| Formula | System | Functional | Remark | Result |
|---|---|---|---|---|
| O dangling bond (backed by one Si) near the interface of SiO2 on Si(110) | 5.8 Å into the amorphous SiO2 from interface 1 | HISS | one site in one model; one charge is only metastable; the same calculation in HSE06 missed its lab check | (0/-1) charge transition level above the Si VBM -0.14 eV |
| interstitial H near the interface of HfO2/SiO2 on Si(110) | 0.1 Å into the amorphous SiO2 from interface 3, the second interface of SiO2 with HfO2, bonded to 1 O at charge +1, bonded to 2 Hf at charge -1 | r2SCAN | one site in one model; one charge is only metastable; the same calculation in HSE06 missed its lab check | (+1/0) charge transition level above the Si VBM 1.99 eV; (0/-1) charge transition level above the Si VBM -0.51 eV |
| an N vacancy near the interface of Si4O5N2 on Si(001) | 0.1 Å into the amorphous Si4O5N2 from interface 2, at a site bonded to 3 Si | HSE06 | one site in one model; the defect moves or rebonds away from this site; includes a wider rearrangement of the stack; this method missed its lab check | (+1/-1) charge transition level above the Si VBM 0.89 eV; trap level depth E_c − E_t for the +1/-1 transition, relative to E_c of silicon 0.24 eV; E_t − E_v (+1/-1), a-Si4O5N2 3.11 eV; (+1/-1) charge transition level below the CBM of amorphous Si4O5N2 2.90 eV |
| an O vacancy near the interface of HfO2 on Si(001) | 3.2 Å into the amorphous HfO2 from interface 2, the lower (001) face of Si against HfO2, at a site bonded to 3 Hf | TASK | one site in one model; not converged with the cell's size; a lower structure may be missing; the same calculation in HSE06 missed its lab check | (+2/+1) charge transition level above the Si VBM 0.20 eV |
| interstitial H near the interface of Si3N4 on Si(001) | 0.5 Å into the Si from interface 1, bonded to 1 N at charge +1, bonded to 1 Si at charge -1 | TASK | one site in one model; its depth differs with its charge; the same calculation in HSE06 missed its lab check | (+1/-1) charge transition level above the Si VBM 0.54 eV |